Calculated properties

aqueous [MoO(C6H5O7)(H2O)2], distorted octahedral, doublet, ligand bound by 1 alcohol O and 2 carboxyl O, protonated at carboxyl O; ligand, in any protonation state: citrate / B3LYP-D4/C-PCM with no outer waters / Mo–ligand alcohol O bond length: 1.903 angstrom / shortest Mo–O(carboxyl) bond length: 2.014 angstrom / maximum Mo–O(carboxyl) bond distance: 2.168 angstrom / Mo–O bond length for the oxo ligand: 1.685 angstrom / shortest Mo–OH2 bond length: 2.148 angstrom / longest Mo–O(aqua) distance: 2.181 angstrom